DFT results

crystal & symmetry & case & method & remark & result \\
\hline
pseudobrookite Sc$_{2}$TiO$_{5}$ & - & - & the RPA on formation and cohesion (on r²SCAN's orbitals) & from hcp Ti & formation energy by the RPA -3.60 eV per atom \\
orthorhombic Y$_{2}$Co$_{3}$Al$_{9}$ (001) surface & Cmcm & without spin polarization & r2SCAN meta-GGA & - & surface energy 1.75 J/m² \\
Rb2NaGaF6 & Fm-3m & - & r2SCAN meta-GGA & - & formation energy -3.09 eV per atom \\
hexagonal MnFeAl (11$\bar{2}$4) surface & P6$_{3}$/mmc & - & r2SCAN meta-GGA & perhaps lowered by a distortion & surface energy 1.91 J/m² \\